compound  symmetry  system  method  remark  result
(101)-oriented α-cristobalite SiO2 with a single-silanol surface concentration of 4.9 × 10¹⁴ cm⁻²  -  N atom (in C6H17N2OZr; bonded to 2 C and Zr; one of 2 alike) of the adsorbed product of the step O-Zr(NEtMe)3* + H2O → O-Zr(NEtMe)2(OH)* + HNEtMe (earlier: Zr(NEtMe)4 binds at O-H and loses NEtMe as HNEtMe), adsorption density 0.61 nm⁻²  r²SCAN on r²SCAN+rVV10 geometries  the product may have lower forms  Bader charge of N (ground state) -1.29 e; Bader charge of N (with the core hole, counting its charge) -1.21 e; adsorbate's gain of Bader electrons with the core hole (which overstates the charge transfer) 0.12; range of the initial-state N 1s shifts over the like atoms (highest less lowest) 0.20 eV
the gas-phase dissociation ZrCl4(AsH3) → ZrCl4 + AsH3  -  -  B2GP-PLYP-D3(BJ)//ωB97X-D3(BJ)  not checked against measurements  bond dissociation energy at 0 K 0.44 eV
O1 Zn1  -  Zn-site Ti (Ti_{Zn})  DD-RSH-CAM  this method missed its lab check on levels  emission width at 300 K (hole capture at charge +1) 0.80 eV
hydroxylated monoclinic HfO2(-111) surface (2.3 terminal OH/nm², 2.3 bridging OH/nm²)  -  surface O atom (bonded to H and Hf, and to Hf of the adsorbate; donating an H bond to O; 0.3 Å above the adsorbate-free surface's top heavy atom) beside intact adsorbed Hf(OMe)4, adsorption density 0.76 nm⁻²  r²SCAN on r²SCAN+rVV10 geometries  a bond of the surface opens  Bader charge of O (ground state) -1.34 e; Bader charge of O (with the core hole, counting its charge) -0.82 e
VOBr⁺ + O + 2e⁻ channel in electron ionization of gaseous VO2Br  -  -  PBE0-D3(BJ)//ωB97X-D3(BJ)  not checked against measurements  thermochemical threshold energy at 0 K 13.74 eV
Al1 N1  -  Al-site Hf (Hf_{Al}), Δμi = 0 for all elements, relative to the elemental phases  rev-vdW-DF2 with HSE06 band edges  not checked against measurements  formation energy with Fermi level in mid gap 0.85 eV; most stable charge with Fermi level in mid gap 1 e
AlBr2Cl* → AlBrCl* + Br* on the Al-terminated Al3Ta(110) surface  -  -  rev-vdW-DF2  this method puts whole depositions too far uphill  reaction energy (each species adsorbed separately) 0.38 eV
a free-standing (100) film of 6 cation layers cut from monoclinic (P21/c) ZrO2  -  with 1 × (O replaced by 2 F) on each face per 28 Å² cell  r²SCAN+rVV10  not checked against measurements  mean bond length in cation layer 1 (counted from the surface, mean of both faces) 2.085 Å; mean bond length in cation layer 2 (counted from the surface, mean of both faces) 2.142 Å; mean bond length in cation layer 3 (counted from the surface, mean of both faces) 2.143 Å
an isolated pair of neutral Y atoms  -  lowest electronic state found, classical scattering by the repulsive part of the potential, Y striking Y at rest, by laboratory energy  scalar-relativistic r²SCAN  not checked against measurements  nuclear stopping cross section (at 200 eV) 502 eV Å²; nuclear stopping cross section (at 600 eV) 937 eV Å²; nuclear stopping cross section (at 2000 eV) 1640 eV Å²; nuclear stopping cross section (at 6000 eV) 2550 eV Å²
the reaction RhCl(CO)2* + AlCl3* → AlCl4* + Rh(CO)2* on Al/Rh-terminated RhAl(110)  -  -  harmonic transition-state theory on r²SCAN+rVV10//rev-vdW-DF2  the same calculation in rev-vdW-DF2 missed its lab check on barriers; a lower path, on which other bonds change too, may exist; only an estimate, as no saddle converged  log10 of the forward rate constant in s⁻¹ (200 °C, per site at unit coverages) 10.2; log10 of the forward rate constant in s⁻¹ (300 °C, per site at unit coverages) 10.8; log10 of the forward rate constant in s⁻¹ (400 °C, per site at unit coverages) 11.2; log10 of the backward rate constant in s⁻¹ (300 °C, per site at unit coverages) 7.7
FeSi-type RuSi  -  F at an interstitial site (F_{i})  HSE06  this charge state isn't settled  distance from the F atom to its nearest neighbour, Si (charge -1) 1.68 Å
thermal ALD of TiAl on Al-terminated γ-TiAl(110) from Ti(CH3CH(CH3)O)4, then AlI3, then H2  -  doses: 10 Pa for 2 s then 100 Pa for 10 s then 100 Pa for 10 s, with 5 s purges  a mean-field microkinetic model on optB88-vdW//rev-vdW-DF2 (worse than guessing on published processes)  this model missed its lab check; the model has no sink for the precursor's carbon, so any that stays limits growth; saturation is unsure, as dense layers rebuild the surface; no growth of TiAl, with solid TiC favoured; that may be false, as this functional puts deposition too far uphill; not yet steady  net Al growth per cycle (100 °C) 0.0059 atoms/nm²; net Ti growth per cycle (100 °C) 0.00 atoms/nm²
SiCH3 on the Si-terminated (110) surface of Mo3Si  -  -  RPBE//rev-vdW-DF2  the same calculation in rev-vdW-DF2 missed its lab check  formation energy (against CH4(g), SiH4(g) and H2(g)) -0.08 eV
A-type La2O3  -  O-site F next to a vacant La site (F_{O}–Va_{La}), lowest formation energy configuration for each q  DD-r²SCAN  not checked against measurements  relaxation volume (charge -4, Fermi level at the valence band top) 12.3 Å³; relaxation volume (charge -4, Fermi level at the conduction band bottom) 10.4 Å³; slope of the formation energy with tensile biaxial strain in the (001) plane (charge -4, Fermi level at the valence band top) -234 meV/%; slope of the formation energy with tensile strain under uniaxial stress along [100] (charge -4, Fermi level at the valence band top, minimum over orientations) -53 meV/%; slope of the formation energy with tensile strain under uniaxial stress along [100] (charge -4, Fermi level at the valence band top, maximum over orientations) -41 meV/%
Au  Fm-3m  1/2⟨110⟩ dislocation with its line perpendicular to the Burgers vector, slip vector 1/2⟨110⟩ on (111), line sense along ⟨112⟩, dipole configuration with 26 Å between the two cores  RPBE on PBEsol geometries  not checked against measurements  line energy (core and elastic parts) 0.264 eV/Å
one CO molecule on free-standing monolayer h-BN with a ten-atom hole (two fused rings) whose 8 rim atoms each carry one H  -  the relaxed defect's two sides differ, and one is called the upper, in its physisorption well on the upper side  r²SCAN+rVV10  -  O-C bond length in the molecule 1.135 Å; largest displacement of an atom of the sheet 0.23 Å; net spin moment 0.00 μB
tBuNH2 adsorbed on bare Ge(100), with buckled dimers (p(2×2))  -  intact molecule, surface coverage 0.78 nm^-2  RPBE-D3//r²SCAN+rVV10  the same calculation in r2SCAN+rVV10 missed its lab check  adsorption energy (negative if bound) -1.12 eV
amorphous Si2N2O (1.7 NH2/nm², 3.4 OH/nm², 3.4 NH/nm²)  -  reaction N-H* + Ru(EtCp)2 → N-Ru(EtCp)* + EtCpH (Ru(EtCp)2 = bis(ethylcyclopentadienyl)ruthenium), 10 Pa gas pressure, 1.18 nm² cell  transition-state theory on ωB97M-V//r²SCAN+rVV10  r2SCAN+rVV10 missed its lab check on sticking probabilities; an upper limit; its edge-sharing tetrahedra may be unusually reactive; one patch of a glass that a learned potential made; the slab has a lower form; with estimated vibrations  log10 of the net rate per site in s⁻¹, ignoring competing reactions (150 °C) -20.5; log10 of the net rate per site in s⁻¹, ignoring competing reactions (250 °C) -16.5; log10 of the net rate per site in s⁻¹, ignoring competing reactions (350 °C) -14.0; log10 of the net rate per site in s⁻¹, ignoring competing reactions (450 °C) -12.3
Si(100)-(2×1):F with one F per dimer atom  -  etch step F2(g) → F (on a further Si) + F (on a further Si and its neighbour Si), with the surface's Si-Si parted (the first reaction of F2 near the C-Si dimer bond of (*Si)2(*SiF)CF; C in place of the reacting Si atom), supercell cross-section 1.18 nm²  transition-state theory on r²SCAN+rVV10  this method missed its lab check on barriers; another bond may react more easily  log10 of the rate of crossing the barrier in s⁻¹ (from the gas at 1 Torr, per free site, 600 °C) 4.6
In2O3 in the amorphous phase  -  O atom (neighbours In at 2.11 Å (which has 5 O), In at 2.13 Å (6 O), In at 2.16 Å (6 O), In at 2.44 Å (5 O)), non-defective cell, melt-quench realization 4, spectrum broadened by 1 eV, photon energies calibrated using the experimental ZnO peak  r²SCAN with a full core hole  such values missed their lab check; a learned potential made the glass  onset of the O K-edge absorption (where the cross-section reaches 0.25 Mb) 531.60 eV; centroid of the O K-edge absorption (over 528 to 548 eV) 538.36 eV; peak energy of the O K-edge absorption (1st of 2 peaks) 533.4 eV; peak energy of the O K-edge absorption (2nd of 2 peaks) 540.2 eV
Ga1 In1 O4 Zn1  P2/m  Zn-site Li next to a vacant In site (Li_{Zn}–Va_{In}), cations ordered, In site, first shell of 6 O with mean distance 2.19 Å, m_tot = 3 μB at q = +1 and 2 μB at q = 0  DD-r²SCAN  the same atoms are lower as another defect; such values missed their lab check  vertical emission energy if radiative (electron capture at charge +1) 1.62 eV; vertical photoionization energy (hole release from charge +1) 2.46 eV
β-Ga2O3  C2/m  Co at an interstitial site (Co_{i})  r²SCAN with HSE06 band edges  a lower state may be missing; less sure for a partly filled d or f shell; an unsure finite-size correction; the carriers may be the host's own; a charge may not be stable; the host's gap may be too narrow  transition level above valence band (+4/+3) 0.81 eV; transition level below conduction band (+4/+3) 3.39 eV
non-crystalline Ta2O5 with 4.7 surface OH groups per square nanometer  -  HfCl4 adsorbed on a full inhibitor layer of trimethoxy(propyl)silane (bound by Si(nPr)(OMe)3 + H* → SiC5H13O2* + CH4O; 1.6 per nm²), less one molecule per cell,, 10 Pa gas pressure, 1.27 nm² cell  transition-state theory on HSE06-D3(BJ)//r²SCAN+rVV10  not checked against measurements; one patch of a glass that a learned potential made; the slab has a lower form; with estimated vibrations  log10 of the equilibrium fractional coverage by the intact molecule, ignoring reactions (250 °C) 0.0
amorphous ZnSnO3  -  -  r²SCAN on r²SCAN+rVV10 cells  a learned potential made the glass  static dielectric constant 15.03; electronic dielectric constant 4.12